Compound & Symmetry & Functional & Result \\
\hline
intermetallic RhPdZnGa & F$\bar{4}$3m & HSE & density of states within about 0.2 eV of the Fermi level 0.342 states/eV per atom; mean Fermi velocity 6.445 10⁵ m/s \\
hafnium cobalt silicide (HfCoSi$_2$) & Cmcm & TASK & density of states within about 0.2 eV of the Fermi level 0.362 states/eV per atom \\